Crystal & Symmetry & Theory & Result \\
\hline
LaNb2O6Cl & Pnma & DFT (r2SCAN) & 2p orbital population per O atom (occupied states) 4.8; DOS-weighted average of E − E_VBM over occupied O 2p states -2.11 eV; 3p orbital population per Cl atom (occupied states) 5.4; DOS-weighted average of E − E_VBM over occupied Cl 3p states -0.96 eV \\
Y6Ge2TeSe3 & C2/m & r2SCAN+rVV10 & volume 25.3 A^3/atom \\
HfFe4In & F-43m & r2SCAN with spin–orbit coupling & m_orb(Hf) for M ∥ a -0.044 μB; m_orb(Fe) for M ∥ a 0.054 μB \\
Li3SnV4O12 & P1 & r2SCAN+U & 5s orbital population per Sn atom (occupied states) 0.6; DOS-weighted average of E − E_VBM over occupied Sn 5s states -7.52 eV; 5p orbital population per Sn atom (occupied states) 0.8; DOS-weighted average of E − E_VBM over occupied Sn 5p states -5.29 eV; 3d orbital population per V atom (occupied states) 2.9; DOS-weighted average of E − E_VBM over occupied V 3d states -4.05 eV \\
CsLi2(SH)3 & P2_1/m & r2SCAN shifted to the HSE06 gap & energy at which direct absorption first reaches 1 per micrometre 4.96 eV; theoretical onset energy in excess of the band gap E_g 0.14 eV; energy at which direct absorption first reaches 10 per micrometre 5.56 eV; direct-transition absorption coefficient α(589 nm) 0.00 per μm; limiting efficiency of a 0.5-micrometre-thick solar cell based on the direct absorption spectrum 0.0 % \\
barium tellurate & P2_1/c & DFT (r2SCAN) & V_zz at the Ba nucleus -10.3 ×10²¹ V/m²; barium electric field gradient (EFG) asymmetry parameter 0.79; Ba quadrupolar coupling constant C_Q (absolute value) 58.6 MHz; highest ν_NQR(Ba) 32.2 MHz; V_zz at the Te nucleus 10.7 ×10²¹ V/m²; tellurium electric field gradient (EFG) asymmetry parameter 0.60 \\
Tl2F5 & C2/c & DFT (r2SCAN) & intensity reflection coefficient at 450 nm 3 %; intensity reflection coefficient at 550 nm 0.0 %; intensity reflection coefficient at 633 nm 21 %; intensity reflection coefficient at 650 nm 29 % \\
Sr4LaMn5O13 & P2/m & r2SCAN+U & magnetization M 0.00 μB/atom \\